Simulation summary

Compound, Symmetry, Case, Method, Result
hexagonal Dy2NiAs2, P63/mmc, n-type conduction, HSE06, maximum PF/τ at 300 K 3.7 ×10¹⁰ W/(m K² s); maximum PF/τ at 600 K 9.8 ×10¹⁰ W/(m K² s); maximum PF/τ at 900 K 15 ×10¹⁰ W/(m K² s)
Na3As, P63/mmc, holes, HSE06+SOC, highest power factor normalised by the relaxation time at 300 K with a Seebeck coefficient of magnitude no less than 100 microvolts per K 11 ×10¹⁰ W/(m K² s)
rhombohedral CdGaSbSe, R3m, holes in the valence band, HSE06+SOC, maximum PF/τ at 300 K 2.8 ×10¹⁰ W/(m K² s); maximum PF/τ at 600 K 9.1 ×10¹⁰ W/(m K² s); maximum PF/τ at 900 K 18 ×10¹⁰ W/(m K² s)
tetragonal LaYZn2As2O2, P4mm, n-type conduction, r²SCAN+SOC, highest power factor normalised by the relaxation time at 300 K with a Seebeck coefficient of magnitude no less than 100 microvolts per K 3.2 ×10¹⁰ W/(m K² s); highest power factor normalised by the relaxation time at 600 K with a Seebeck coefficient of magnitude no less than 100 microvolts per K 12 ×10¹⁰ W/(m K² s); highest power factor normalised by the relaxation time at 900 K with a Seebeck coefficient of magnitude no less than 100 microvolts per K 47 ×10¹⁰ W/(m K² s)